La₂YAg₅ (I4/mmm) / r²SCAN / mean La Bader volume: 24.5 Å3 / mean Y Bader volume: 16.4 Å3 / mean Ag Bader volume: 25.6 Å3
K₂FePuO₆ (Fm-3m) / r2SCAN+U shifted to the HSE06 gap / direct-transition absorption coefficient α(589 nm): 0.00 per μm / ideal solar cell efficiency for a 0.5 μm thick absorber with direct absorption only: 11.0 %
Y2Zn12Al5 (R-3m) / r²SCAN / ⟨q_Bader⟩(Y): 1.60 e / ⟨q_Bader⟩(Zn): -0.49 e / ⟨q_Bader⟩(Al): 0.53 e
Ca₂Pd₂AgIn₅ (P4/mbm) / r²SCAN / Fermi-level DOS projected onto Ca 3d orbitals (per eV per Ca atom): 0.38 / Fermi-level DOS projected onto Pd 4d orbitals (per eV per Pd atom): 0.18 / Fermi-level DOS projected onto Ag 4d orbitals (per eV per Ag atom): 0.068 / Fermi-level DOS projected onto In 5s orbitals (per eV per In atom): 0.079 / Fermi-level DOS projected onto In 5p orbitals (per eV per In atom): 0.46